{"formula": "Rh-Fe-Sn compound Rh2FeSn", "sg": "I4/mmm", "xc": "AM05", "a-axis lattice constant [angstrom]": 4.074, "c-axis length [angstrom]": 7.002, "measured": "a = 4.15, c = 6.912 Å (tetragonally distorted Heusler, 293 K)"}